First-principles data

crystal, method, molybdenum-oxygen distance in the activated complex (bond being broken) [Å], TS imaginary mode frequency with a frozen slab (absolute value) [cm^-1], net adsorbate charge at the transition state from Bader analysis [e], ZPE correction to the forward barrier [eV]
the reaction Mo(H2O)N* → MoN* + H2O* on Mo/N-terminated β-Mo2N(001), rev-vdW-DF2, 2.91, 135, -0.57, -0.04